Calculated properties

NbC (Fm-3m), interstitial Be / r2SCAN (remark: not checked against measurements) / solution energy of Be relative to bulk Be: 2.87 eV
wurtzite AlN (P63mc), Sb on N's site, charge +3, spin 3/2, about C3v symmetry / DD-PBE0 on HSE06 geometries (remark: the ground state is unsure) / summed spin population Σρ(Al): 0.49 electrons / summed spin population Σρ(N): 1.19 electrons / summed spin population Σρ(Sb): 1.32 electrons
amorphous indium zinc oxide with an atomic In:Zn ratio of 5:1, O atom (bonded to 4 In; 2.92 Å from the defect) at an O vacancy (charge 0; the missing O was bonded to 3 In and 1 Zn; nearest metals In at 2.1 Å, Zn at 2.1 Å, In at 2.1 Å, In at 2.4 Å and In at 3.8 Å) / r2SCAN (remark: such values missed their lab check; a learned potential made the glass; it may ionize in a larger cell) / ¹⁷O QCC (C_Q): -2.15 MHz / η_Q: 0.62
a single Ge adatom on Si(111), with one Cl on each top Si atom / r²SCAN+rVV10 (remark: the adatom is metastable, as it's lower once it enters or rearranges the surface) / nearest-neighbor Cl distance at the lowest-energy site: 2.64 Å / Δz from the clean surface's topmost atom, at the most stable binding site: 0.48 Å / adatom local spin magnetic moment, magnitude, by Hirshfeld analysis at the energetically most favourable site: 0.00 μ_B
initially bare cubic TaN(100), then modified (added O: 1.3 per nm²), recoil ejection of O from the surface, kick along the outward normal to the O atom, which has 1 O-Ta bond to the surface and is outermost, 0.77 nm² cell at 0 K / r2SCAN / initial length of the O–Ta bond to the surface: 1.73 Å / Bader effective charge of the struck oxygen atom before momentum transfer: -0.95 e / pre-recoil average Bader net charge of the tantalum atoms bonded to it: 2.46 e
thermally activated (plasma-free) ALD of NiAl on NiAl(110) exposing both Al and Ni, exposures in the order Ni(CO)4, Al(CH3)3, H2, doses: 10 Pa for 2 s then 100 Pa for 10 s then 100 Pa for 10 s, with 5 s purges / a mean-field microkinetic model on rev-vdW-DF2 (worse than guessing on published processes) (remark: this model missed its lab check; growth from the precursor alone may be false; the model has no sink for the precursor's carbon, so any that stays limits growth; unlimited, CVD-like growth from an endless supply of gas, off the film's composition, with solid C favoured) / net areal density of Al atoms added per cycle at 100 °C: 0.012 atoms/nm² / net areal density of Ni atoms added per cycle at 100 °C: 15 atoms/nm² / net areal density of Ni atoms added per cycle at 200 °C: 6700 atoms/nm² / net areal density of Ni atoms added per cycle at 300 °C: 170000 atoms/nm²
splitting of the B(OH)2-OSi(OH)3 cluster (borosilicate glass model) at its B-O linkage by HF with H3O⁺ participation in aqueous medium, 3 further explicit waters, etchant at 1 mol/L, its parts already together, a second alternative to the lowest path found, associative path / ωB97M-V/C-PCM//B3LYP-D4 (remark: this method missed its lab check) / overall free-energy barrier ΔG‡ (25 °C, largest climb from the reactants or any earlier minimum): 46.8 kJ mol⁻¹
reaction Ir(EtCp)(CO)2* → Ir(EtCp)(CO)* + CO* on Ir(111) precovered with 5.6 NH per nm², 1.61 nm² cell / optB88-vdW//rev-vdW-DF2 (remark: the same calculation in rev-vdW-DF2 missed its lab check on clean surfaces' barriers; the layer has a lower arrangement that the search missed; the barrier may be too high, as the path starts above the reactants' lowest state; the layer rearranges into a higher form than its reference, and a lower one may exist; the search may have missed a lower arrangement of the layer; it binds differently on the clean surface) / change in apparent activation energy relative to the clean surface, both measured from the gas phase: 1.84 eV
amorphous 5:1:6 indium-gallium-zinc oxide, O atom (neighbours Zn at 1.96 Å (which has 4 O), Zn at 2.13 Å (4 O), In at 2.17 Å (5 O), In at 2.30 Å (4 O); 2.91 Å from the defect) at an O vacancy with one H 2.4 Å away (charge 0; as H on metal; the missing O was bonded to 2 In and 2 Zn; the metals nearest to the vacant site are In at 1.8 Å, In at 2.0 Å, In at 2.5 Å, Zn at 2.5 Å and Zn at 2.8 Å) / HSE06 on r²SCAN geometries (remark: a learned potential made the glass; it may ionize in a larger cell; this form is never the stable one in HSE06) / atomic s spin population ρ_s in the PAW sphere: 0.008 electrons / l = 1 projected spin population in the atom's PAW augmentation sphere: 0.049 electrons
EtOH adsorbed on fluorinated MgO(111), with 13.1 bridging F per nm², coverage 1.09 per nm², intact / HSE06-D3//r²SCAN+rVV10 (remark: not checked against measurements) / adsorbate binding energy E_b (more negative = stronger binding): -0.31 eV
GaP (F-43m) with Mg replacing 3.12% of the Ga atoms (7.7×10²⁰ cm⁻³), periodic array of neutral dopants, at the undoped r2SCAN lattice, no spin-orbit coupling / HSE06 on r²SCAN geometries (remark: this method missed its lab check) / computed band-gap change ΔE_g for jellium hole doping of the pure host to the same carrier concentration: 0.001 eV / optical effective mass m*_opt of the dopant-free host with as many holes and a uniform neutralizing background: 0.449 m₀ / unscreened free-carrier plasma energy of the dopant-free host under p-type jellium doping to the same carrier concentration: 1.54 eV
β-Ga2O3 (C2/m), O vacancy defect adjacent to a S atom occupying an O lattice site, on the O site with 3 Ga neighbours at a mean 1.91 Å and the O site with 3 Ga neighbours at a mean 1.87 Å, net spin 1 μB at charge +1 and 0 μB at charge 0, in a metastable form at charge +1 / HISS (remark: one charge is never the lowest (negative U); such values missed their lab check) / E_rel (q = +1, from the q = 0 geometry): 1.24 eV / Huang–Rhys factor S for relaxation in charge state +1 from the geometry of charge state 0: 45 / accepting-mode phonon energy ħΩ for charge state +1, along the +1/0 configuration coordinate: 23 meV / E_rel (q = 0, from the q = +1 geometry): 1.44 eV / Huang–Rhys factor S for relaxation in charge state 0 from the geometry of charge state +1: 42 / accepting-mode phonon energy ħΩ for charge state 0, along the +1/0 configuration coordinate: 30 meV
4H-SiC, O atom occupying a C lattice site adjacent to a B atom occupying a Si lattice site, 4H polytype, charge +1, Cs symmetry, local vibrational mode: the highest of 2, mostly of atoms other than the defect's B and O, in a phonon gap / r2SCAN / kinetic energy fraction of the mode localized on a C neighbor at 1.64 Å from the defect B: 0.28 / kinetic energy fraction of the mode localized on a C neighbor at 1.63 Å from the defect B: 0.26 / normalised kinetic energy distribution (KED) weight of the C atom contributing more to the mode out of 2 nearby: 0.07 / fractional contribution of a nearby carbon atom to the kinetic energy of the mode (lesser of 2 such contributions): 0.07 / kinetic energy distribution (KED) fraction for the B atom in the defect: 0.03
CoAl(001)/PbTiO3(001)/CoAl(001) capacitor (P4mm film, Co-terminated electrodes) under short-circuit boundary conditions, 16 cation planes thick, ending in TiO2 below and PbO above, CsCl-type CoAl strained to fit the film, abrupt single-domain model / PBEsol on r²SCAN+rVV10 geometries (remark: not checked against measurements) / energy asymmetry between the polar states, E(P_up) − E(P_down): 0.37 J/m2
rhombohedral BaTiO3 (R3m), interstitial Li / DD-RSH-CAM (remark: a lower state may be missing; a further charge may be stable; this method missed its lab check) / highest stable defect charge state: 1 e / q_min (lowest stable charge state): 0.00 e
gaseous SiI(NMe2)2, name: bis(dimethylamido)iodosilicon / binary-encounter-Bethe (BEB) theory on G0W0 levels//ωB97X-D3(BJ) (remark: not checked against measurements) / total electron-impact ionization cross section at 8 eV: 0.104 Å² / total electron-impact ionization cross section at 10 eV: 0.911 Å² / total electron-impact ionization cross section at 12 eV: 2.65 Å² / total electron-impact ionization cross section at 15 eV: 5.73 Å² / total electron-impact ionization cross section at 20 eV: 11.6 Å² / total electron-impact ionization cross section at 30 eV: 19.6 Å²
fluorinated monoclinic HfO2(-111) surface with 18.3 F atoms per nm², one impact of a neutral 50 eV Xe atom, incident along the normal, aimed at a point 0.1 Å from the highest Hf atom, on a line that passes 0.54 Å from F 1.8 Å above the top and 0.10 Å from Hf at the top, slab at 0 K, depths below the host's highest atom, negative above it / r²SCAN molecular dynamics (remark: one trajectory, not a mean) / depth of the impinging particle after 55.2 fs of simulation time: -1.57 Å / depth of the impinging particle after 63.6 fs of simulation time: -1.44 Å / depth of the impinging particle after 147.6 fs of simulation time: -2.15 Å / depth of the impinging particle after 189.5 fs of simulation time: -2.72 Å / depth of the impinging particle after 229.2 fs of simulation time: -3.32 Å / depth of the impinging particle after 305.4 fs of simulation time: -4.50 Å
Ge–O bond cleavage in Ge(OH)3-OGe(OH)3 (a cluster model of GeO2) by H3PO4 in aqueous solution, 6 further explicit waters, etchant at 1 mol/L, associative path / ωB97M-V/C-PCM//B3LYP-D4 (remark: this method missed its lab check; no saddle was found, so a constrained structure stands in for it) / Gibbs free energy of TS3 (Ge-O bond cleavage) relative to the separated reactants at 25 °C: 39.1 kJ mol⁻¹
bare TiN(100), reaction AlMe2Cl → AlMeCl* + Me* (dissociative adsorption), 1.16 nm² cell / RPBE//r²SCAN+rVV10 (remark: not checked against measurements; its electronic state is in doubt) / adsorption energy before reaction (negative if bound): -0.80 eV / overall reaction energy, from the separated reactants to the product: 0.98 eV / ΔE_rxn from the separated reactants to the product, at the most favourable site found: 0.43 eV
Ti2AlC (P63/mmc), La migration by the vacancy mechanism, on Al's site, paired with a vacancy of Al / RPBE on r²SCAN geometries (remark: not checked against measurements; activation energies built on it missed their lab check) / in-plane migration barrier, (001) plane: 0.61 eV / highest saddle-point energy for solute jumps, relative to the most stable solute–vacancy pair: 0.13 eV
amorphous In-Ga-Zn oxide (In:Ga:Zn = 3:1:2), O atom (bonded to 1 In, 1 Ga and 2 Zn; 2.88 Å from the defect) at an O vacancy holding two H (charge 0; as two H on metals; the missing O was bonded to 1 In and 2 Zn; nearest metals Zn at 2.0 Å, In at 2.0 Å, Zn at 2.3 Å, In at 3.2 Å and Ga at 3.5 Å) / LAK on r²SCAN geometries (remark: such values missed their lab check; a learned potential made the glass) / ¹⁷O QCC (C_Q): 2.14 MHz
hexagonal MoTe2 (2H, P63/mmc) with 6.25% N occupancy of the Te site (1.6×10²¹ N atoms/cm³), bulk layered crystal, periodic array of neutral dopants, at the undoped r2SCAN+rVV10 lattice, no spin-orbit coupling / TASK on r²SCAN+rVV10 geometries (remark: not checked against measurements) / doping-induced valence band edge shift (aligned at the host cores): -0.299 eV / fraction of spectral weight preserved at the valence band edge: 64 % / percentage contribution of nitrogen to the valence band maximum (VBM): 1.7 % / host-core-aligned shift of the conduction band minimum (CBM) with doping: 0.166 eV / retained spectral weight at the conduction band minimum (CBM): 74 % / N share of the CB edge: 0.4 %
reaction SiH3CH3* → CH3* + SiH3* on Ni/Si-terminated NiSi(111) precovered with 1.9 dmap per nm², 1.54 nm² cell, dmap: 1-dimethylamino-2-propoxide / rev-vdW-DF2 (remark: this method missed its lab check on clean surfaces' barriers; the layer has a lower arrangement that the search missed; a lower path, on which other bonds change too, may exist) / reverse reaction barrier with respect to separately adsorbed products: 2.94 eV / transition-state level on the energy profile, with the gas-phase reactant as zero: 1.46 eV
wurtzite ZnO (P63mc), N on O's site next to interstitial Li, charge 0, Cs symmetry, atom: the defect's N, with 4 Zn and 1 Li as neighbours / r2SCAN / maximum eigenvalue of the atom's 3×3 on-site Hessian block (all other atoms frozen): 18.5 eV/Å² / on-site force constant along the intermediate principal axis (all other atoms fixed): 17.8 eV/Å² / on-site IFC (softest axis, other atoms fixed): 16.6 eV/Å²
the reaction TiF4(g) + 6 SiH3Cl(g) → TiSi2(s) + SiF4(g) + 3 SiH2Cl2(g) + 6 H2(g) / ωB97M(2) with measured sublimation enthalpies and rev-vdW-DF2's formation energy of the solid (remark: the same calculation in ωB97M-V missed its lab check) / change in enthalpy on reaction, ΔH, at 298 K: -2.51 eV
Rh atom inserted into amorphous GeSe2, charge 0, mean over cells' lowest sites / PBEsol on r²SCAN geometries (remark: not checked against measurements; a learned potential made the glass; the guest binds to a flaw of the glass in some cells; an electronic state is unsure) / solution energy referenced to bulk Rh: -0.83 eV / E_sol vs. isolated Rh atom: -7.50 eV
aqueous-phase oxidation of the Si-Si bond of SiF3-SiF3 (Si cluster model) by H2O2, 3 further explicit waters, etchant at 1 mol/L, multistep oxidation / ωB97M-V/C-PCM//B3LYP-D4 (remark: this method missed its lab check) / overall free-energy barrier ΔG‡ (25 °C, largest climb from the reactants or any earlier minimum): 31.8 kJ mol⁻¹ / log10 k (Eyring, per bond, k in s⁻¹, 25 °C, 1 M etchant): 7.2
centrosymmetric orthorhombic (Pbcn) HfO2 with Sr dopants on 6.25% and Ta dopants on 12.5% of the metal sites, stress-free, one quasi-random Hf26Ta4Sr2O64 cell / r²SCAN+rVV10 (remark: not checked against measurements) / total energy relative to the ferroelectric orthorhombic phase (Pca21): 23.9 meV per formula unit
neutral Sn–O bond hydrolysis in Sn(OH)F2–OSn(OH)3 (SnO2 cluster model) in water, 3 further explicit waters, in pure water, hydrolysis / ωB97M-V/SMD//B3LYP-D4 (remark: this method missed its lab check; includes the metal's uptake of water; the metal may hold too few waters; forms with a further bridge, which can be much lower, were left out) / ΔG(separated reactants → reactant complex) at 25 °C: -146.6 kJ mol⁻¹ / free energy barrier to Sn–O bond breaking measured from the isolated reactants at 25 °C: -95.3 kJ mol⁻¹ / free energy of the product complex with respect to the isolated reactants at 25 °C: -113.9 kJ mol⁻¹
Al(111) (clean), band of the Al-Cl stretch of Cl bonded to Al and Mo (2 modes per cell) at the reacting site after the step MoCl5 → MoCl4* + Cl*, 1.1 nm² cell / r²SCAN+rVV10 (remark: such values missed their lab check in r2SCAN+rVV10; the product may have lower forms) / minimum harmonic wavenumber among the band's modes: 324 1/cm / harmonic wavenumber of the highest mode in the band: 334 1/cm
Cu solute atom at a CSL interface of Mo(110) and Ti(0001), one solute atom per 1.05 nm², matched at 15:14 surface cells, rotated by 0.4°, Ti strained by 1.4% and -0.6% / RPBE (remark: not checked against measurements; an idealized interface, with no sites tried inside the Ti; the partner has distorted; may depend strongly on the coverage) / energy change on moving the solute from a substitutional site in bulk Mo to the most stable segregation site: -1.23 eV
the reaction CH3CH2I* → CH2CH2I* + H* on Ru(0001) precovered with 1.3 cod per nm², 1.59 nm² cell, cod: 1,5-cyclooctadiene / optB88-vdW//rev-vdW-DF2 (remark: the same calculation in rev-vdW-DF2 missed its lab check on clean surfaces' barriers; any barrier to entering the layer is left out; the saddle is mainly another motion than the bond's breaking; a reactant or product has no intact minimum; further bonds break past the saddle) / transition-state level on the energy profile, with the gas-phase reactant as zero: -1.13 eV